| Crystal | Case | Theory | Remark | Reaction enthalpy at 298 K [kJ/mol] |
|---|---|---|---|---|
| abstraction reaction Ni(TMEDA)Cl<sub>2</sub> + NH<sub>2</sub> -> Ni(CH<sub>3</sub>N(CH<sub>3</sub>)CH<sub>2</sub>CHN(CH<sub>3</sub>)CH<sub>3</sub>)Cl<sub>2</sub> + NH<sub>3</sub> (gas phase) | tmeda: tetramethylethylenediamine | r2SCAN-D4//ωB97X-D3(BJ) | the same calculation in ωB97M-V missed its lab check on transition metals' reaction enthalpies; spin-contaminated | -102.4 |